{"compound": "GaN", "system": "rhenium incorporated on the gallium sublattice (ReGa), charge +1, spin 1/2, about Cs symmetry, nucleus: Ga with 4 N at 1.93 to 1.97 Å, 3.15 Å from the atom with the most spin", "method": "r2SCAN on HSE06 geometries", "remark": "the isotropic part lacks core polarization; in a test radical the isotropic part was over 25% off the all-electron value", "Fermi contact term for ⁶⁹Ga [MHz]": -9.61, "axial hyperfine coupling constant b of ⁶⁹Ga (with A∥ = a + 2b) [MHz]": 0.33}